Computed values

- BaTl$_{2}$ (11$\bar{2}$0) in P6$_{3}$/mmc, no. 194, 10.5 Å thick film: PBEsol mean distance to the nearest neighbour 3.269 Å, distance between the film's outermost nuclei 8.354 Å, shortest distance between two atoms 3.130 Å
- ordered Hf$_{0.5}$Ti$_{0.5}$O$_{2}$ (100) in P$\bar{4}$2$_{1}$m, no. 113, 9.3 Å thick film: LDA mean distance to the nearest neighbour 1.872 Å, distance between the film's outermost nuclei 8.975 Å, shortest distance between two atoms 1.795 Å
- ScGe$_{2}$SbTe$_{5}$ in P3m1, no. 156, neutral vacancy on the tellurium sublattice (next to 6 Ge), 36-atom simulation cell, with respect to the elemental phases: rev-vdW-DF2 defect formation energy 2.44 eV
- TaGe2 in P6222, (0001) surface, 4.5 Å film: PBE work function 4.33 eV
- TiMoS$_{4}$ in P$\bar{6}$m2, no. 187, arsenic atom occupying a sulfur lattice site (next to 3 Mo), 1-in-16 replacement: PBE+D3(BJ) substitution energy 1.83 eV
- SnGeS2Se2 in Cm, sheet, 1 layer: revPBE+D3(BJ) hole mass (harmonic mean over directions) 0.321 m_e
- InGaPAs (11$\bar{2}$0) in P3m1, no. 156, 4.1 Å thick film: PBE ionization potential 5.53 eV
- CrSiTe$_{3}$, iron atom occupying a chromium lattice site in a sheet, 1-in-6 replacement: r2SCAN (remark: doubtful: the run may have ended in a false, metastable or unconverged electronic or spin state) work function 4.98 eV
- LuIn$_{3}$ in Pm$\bar{3}$m, no. 221: SCAN density of states within about 0.2 eV of the Fermi level 0.397 states/eV per atom
- NiTi in P2$_{1}$/m, no. 11, silver atom occupying a nickel lattice site, 25% Ag doping, -1.5% biaxial strain in the (010) plane: PBE density of states within about 0.4 eV of the Fermi level 1.118 states/eV per atom
- HfZr3CN3 in R3m, neutral Hf-on-Zr antisite (site 3 of 3), 32-atom cell, from the pure elements: MACE-MPA-0 (machine-learned potential) defect formation energy -0.18 eV
- Mg2OsH6 in Fm-3m, Na substituting for Mg, 1 in 8: vdW-DF-C09 calculated widest gap near the Fermi level 3.172 eV, calculated gap between filled and empty levels 0.000 eV
- Pd$_{2}$Ge in P31m, no. 157, gallium atom occupying a germanium lattice site (site 1 of 2), 1-in-9 replacement: PET-MAD-S 1.6 (machine-learned potential) substitution energy -0.34 eV
- ZrSn$_{2}$S$_{6}$, phosphorus atom occupying a sulfur lattice site (next to 1 Sn and 2 Zr) in a sheet, doped with 8.33% phosphorus: r2SCAN net spin moment of the cell 1 μB, largest spin moment on one atom 0.309 μB
- YSc$_{2}$InN$_{4}$ in I$\bar{4}$m2, no. 119, silicon atom occupying a nitrogen lattice site (next to 2 In, 3 Sc and 1 Y), 1-in-16 replacement: PBE (remark: doubtful) net spin moment of the cell 0.332 μB, largest spin moment on one atom 0.060 μB
- TiMoAl$_{4}$ in Amm2, no. 38, with -1% equibiaxial strain parallel to (010) in the ordered crystal's frame: r2SCAN density of states within about 0.4 eV of the Fermi level 0.567 states/eV per atom